Crystal & Case & Theory & Remark & Initial-state part of BE(O 1s) − BE(substrate O 1s) [eV] \\
\hline
dehydrated amorphous SiO$_2$ with strained, exposed Si sites and 1.4 free OH/nm² & O atom (bonded to C, and to Si of the surface) of intact adsorbed butanal, coverage = 0.69/nm2 & r²SCAN ΔSCF on r²SCAN+rVV10 geometries & its lab check passed, but had no case like this; one small patch, and a learned potential made the glass; the surface is metastable, as it has a lower form; at best metastable, as a reacted form is lower & 2.65 \\
bare, unpassivated (0001) surface of the α polymorph of Al$_2$O$_3$ & O atom (bonded to H and O, and to Al of the surface) of intact adsorbed H2O2, coverage = 0.73/nm2 & r²SCAN ΔSCF on r²SCAN+rVV10 geometries & - & 4.65 \\